crystal	case	method	remark	result
brookite TiO2(111) (Pbca, free-standing slab, 4 cation layers)	orientation given for a 9.2 × 5.4 × 5.1 Å bulk cell, each surface carrying 4 adsorbed H2O per 74 Å²	r2SCAN+rVV10	not checked against measurements	change from the bulk in the spacing between cation layers 1 and 2 (counted from the surface, mean of both faces) 0.4 %; change from the bulk in the spacing between cation layers 2 and 3 (counted from the surface, mean of both faces) -0.2 %
freestanding (110)-oriented film of SnO2 in the α-PbO2 structure (Pbcn, 4 cation layers thick)	orientation given for a 4.7 × 5.7 × 5.2 Å bulk cell, each surface carrying 2 adsorbed HF per 39 Å²	r2SCAN+rVV10	not checked against measurements	change from the bulk in the spacing between cation layers 1 and 2 (counted from the surface, mean of both faces) -0.1 %; change from the bulk in the spacing between cation layers 2 and 3 (counted from the surface, mean of both faces) -0.1 %
a free-standing (112) film of 8 cation layers cut from tetragonal (P42/nmc) Hf0.5Zr0.5O2	indexed on a 3.6 × 3.6 × 5.2 Å cell, Hf and Zr in alternate planes, with 1 × (O replaced by 2 Cl) on each face per 37 Å² cell	r2SCAN+rVV10	not checked against measurements; it may have no barrier to the lower form; only metastable	change from the bulk in the spacing between cation layers 1 and 2 (counted from the face with the higher vacuum level) -11.0 %; change from the bulk in the spacing between cation layers 2 and 3 (counted from the face with the higher vacuum level) 9.0 %; change from the bulk in the spacing between cation layers 3 and 4 (counted from the face with the higher vacuum level) -2.7 %; change from the bulk in the spacing between cation layers 4 and 5 (counted from the face with the higher vacuum level) 3.6 %; change from the bulk in the spacing between cation layers 5 and 6 (counted from the face with the higher vacuum level) -2.5 %; change from the bulk in the spacing between cation layers 6 and 7 (counted from the face with the higher vacuum level) 6.4 %
isolated slab with 2 metal-atom layers built from bulk antipolar Pbca ZrO2 in the (001) orientation	Miller indices referred to a 10.1 × 5.3 × 5.1 Å cell, clean surface	r2SCAN+rVV10	this method missed its lab check; the film left that phase as it relaxed, and what it became depends on the search	change from the bulk in the spacing between cation layers 1 and 2 (counted from the surface, mean of both faces) 9.3 %
freestanding (110)-oriented tetragonal HfO2 (P42/nmc) thin film with a thickness of 6 cation layers	orientation given for a 3.6 × 3.6 × 5.2 Å bulk cell, each surface carrying 1 adsorbed NH3 per 26 Å²	r2SCAN+rVV10	not checked against measurements; it may have no barrier to the lower form; only metastable	change from the bulk in the spacing between cation layers 1 and 2 (counted from the surface, mean of both faces) 1.5 %; change from the bulk in the spacing between cation layers 2 and 3 (counted from the surface, mean of both faces) -0.6 %; change from the bulk in the spacing between cation layers 3 and 4 (counted from the surface, mean of both faces) 1.4 %